Calculated properties

Crystal; Symmetry; System; Functional; Surface energy σ [J m⁻²]
NdCr₄Al₈(110) slab; I4/mmm; terminated by half a layer of Cr over 2 Al; r2SCAN meta-GGA; 1.8
PbO-type iron monoselenide(001) slab; -; terminated by Se over 2 Fe; r²SCAN+rVV10; 0.2
Hf2MnZn; P4/mmm; (102) surface, ending in Hf over MnZn; r2SCAN meta-GGA; 2.1
CaNiGa2; Cmcm; (001) surface, ending in Ga over CaNi; r2SCAN meta-GGA; 1.2